## 4H-silicon carbide, Nb$_{\mathrm{Si}}$ (site 1 of 2), on 1 of 16 sublattice sites
DFT-r2SCAN results
M$_{tot}$ per cell: 1 μB
largest local magnetic moment (spin contribution): 0.443 μB

## Ta$_2$CrRu (space group Fm$\bar{3}$m, no. 225), Au$_{\mathrm{Ru}}$, on 1 of 8 sublattice sites
LDA (VWN) results
average DOS within approximately ±0.4 eV of the Fermi level: 0.538 states/eV per atom

## TaPtNiCu (space group I$\bar{4}$m2, no. 119), (100) facet, 5.7 Å thick film
DFT-r2SCAN results
work function φ: 4.81 eV

## Hf2RhAl3 (space group R-3m), Au substituting for Rh, 1 in 4
DFT-r2SCAN results
average DOS within approximately ±0.4 eV of the Fermi level: 0.663 states/eV per atom

## Sc3Au3Zn2Sn (space group Amm2)
DFT-PBEsol results
formation energy from the elements: -0.69 eV/atom

## HfS$_2$ (hafnium disulfide) (space group C2/m, no. 12)
PET-OMat-S+D3(BJ) (machine-learned potential) results
bulk elastic modulus: 40 GPa
experimental value: HfS2 (P-3m1): bulk modulus = 31.9 GPa

## Mg$_3$Y$_3$PdCu$_2$ (space group P$\bar{6}$2m, no. 189), (10$\bar{1}$0) facet, 19.2 Å thick film
vdW-DF2 results
average DOS within approximately ±0.2 eV of the Fermi level: 0.999 states/eV per atom

## TaNO (space group C2/m), (001) surface, 19.2 Å film
optB88-vdW results
IP: 6.16 eV

## GeO$_2$ (germanium dioxide) (space group I$\bar{4}$, no. 82), P$_{\mathrm{O}}$ (site 2 of 2), on 1 of 24 sublattice sites
DFT (LDA) results
remark: doubtful: it includes the strain energy of another functional's geometry
substitution energy E$_{sub}$: 4.35 eV

## TiVGe (space group Pnma, no. 62)
DFT (LDA) results
average DOS within approximately ±0.4 eV of the Fermi level: 0.699 states/eV per atom

## ZrPd$_7$As$_2$ (space group I4/mmm, no. 139)
OFR2 results
average DOS within approximately ±0.4 eV of the Fermi level: 0.438 states/eV per atom

## La6SnGe (space group P4/mmm), neutral La vacancy (next to 8 La and 4 Sn), 32-atom cell
r2SCAN+SOC results
average DOS within approximately ±0.4 eV of the Fermi level: 1.129 states/eV per atom

## HfVO4 (space group C2/m)
DFT-PBEsol results
remark: doubtful: the gap is so narrow that the bands may be inverted
CBM effective mass: 2.62 m_e

## TiV$_2$Mn (space group Immm, no. 71), (100) facet, 4.4 Å thick film
BEEF-vdW results
remark: doubtful
calculated E$_g$: 0.00 eV

## TiTa$_5$Ni$_2$ (space group P$\bar{4}$m2, no. 115)
DFT-HSE06 results
average DOS within approximately ±0.4 eV of the Fermi level: 0.486 states/eV per atom
arithmetic mean of the Voigt and Reuss shear moduli: 103.8 GPa
E$_{Hill}$: 266.6 GPa
second-order elastic constant C$_{11}$: 419.4 GPa
second-order elastic constant C$_{12}$: 102.6 GPa
second-order elastic constant C$_{13}$: 102.8 GPa

## CaAlB3O7 (space group Cmme), neutral B vacancy (site 1 of 2), 48-atom cell
PBEsol+SOC results
M$_{tot}$ per cell: 2.999 μB
largest local magnetic moment (spin contribution): 0.493 μB
maximum absolute m$_{orb}$ over all atomic sites: 0.003 μB